DFT results

crystal & space group & system & functional & remark & result \\
\hline
InGaZnO4 (IGZO) & P2/m, no. 10 & complex formed by Si incorporated on the Ga sublattice and an In vacancy defect (Si_Ga–Vac_In), cation-ordered structure, In site coordinated by 6 O, average distance 2.19 Å, total magnetic moment 2 μB for q = +2 and 1 μB for q = +1 & r2SCAN meta-GGA & the same atoms are lower as another defect; one vibration describes it poorly; from an extrapolated curve; such barriers missed their lab check, and real ones can be far lower & Marcus-theory energy barrier to electron capture, initial charge +2 0.03 eV; height of the crossing point above the initial-state minimum in the configuration coordinate diagram, hole capture at q = +1 0.34 eV; Marcus barrier height for hole trapping at the defect with charge +1 0.25 eV \\
monoclinic zirconia & P2_1/c, no. 14 & As incorporated on the O sublattice (As_O), 3-fold Zr-coordinated O site, mean distance 2.09 Å, total magnetic moment 0 μB for q = +3 and 1 μB for q = +2, metastable configuration for q = +3 & HISS & it has rearranged away from the named sites; one charge is never the lowest (negative U); other motions may carry the capture; the host also self-traps holes; such barriers missed their lab check, and real ones can be far lower & Marcus barrier height for hole trapping at the defect with charge +2 0.50 eV \\